Simulation summary

When La2GaSi [Pmc21] is calculated with MACE-MPA-0 (machine-learned potential), the average volume per atom is 26.4 Å^3/atom.
We ran r2SCAN+D3(BJ)-ATM on orthorhombic MgLi2Br2Cl2 [Cmmm] and found that its electron effective mass m* is 0.34 mₑ.
We ran WC on orthorhombic Mo4Ti3Ta [Pmmm] and found that its calculated Eg is 0.00 eV.
When hexagonal Sn2Ag2Ni [P-6m2] (on the lattice of NiCu2Sn2) is calculated with PBEsol, the N(E) within ~0.2 eV of EF is 0.243 states/eV per atom.
When tetragonal ZnAgAu2Ti2Mg2 [P-4m2] is calculated with r2SCAN, the ab-plane electron-phonon resistivity at 300 K is 27.67 micro-ohm cm, the phonon resistivity ρph parallel to c at T = 300 K is 29.63 micro-ohm cm, the λe-ph is 0.263 and the electronic mean free path at T = 300 K is 7.471 nm.
We ran HSE06 on tetragonal NiNb2 [I4/mcm] (+1.6% biaxial strain in the (100) plane) and found that its minimum optical phonon frequency ω_min at the Γ point (imaginary modes negative) is 66.98 1/cm.
We ran rev-vdW-DF2 on rhombohedral MoCr3Nb2 [R-3m] (-1% biaxial strain in the (0001) plane) and found that its N(E) within ~0.2 eV of EF is 1.210 states/eV per atom.
We ran PET-OMAD-S (machine-learned potential) on Al3NPAs [Imm2] and found that its bulk modulus B0 is 100 GPa.
When orthorhombic SnSi3 [Fmm2] is calculated with PET-OMAD-S (machine-learned potential), the average volume per atom is 24.5 Å^3/atom.
We ran r2SCAN+SOC on monoclinic In2Al2PAsSb2 [Cm] and found that its ΔH_mix relative to In4PAsSb2 (Cm) and Al4PAsSb2 (Cm) is 11.38 meV/atom.
We ran PBEsol on thortveitite-type indium germanate (+1.5% biaxial strain in the (001) plane, other dimensions held) and found that its E_strained − E_unstrained is 5.563 meV/atom and its average of the two in-plane principal stresses (tension taken as positive) is 4.428 GPa.
We ran PBEsol+D3(BJ) on Ba2SrLu4O9 [R3] and found that its average volume per atom is 15.3 Å^3/atom.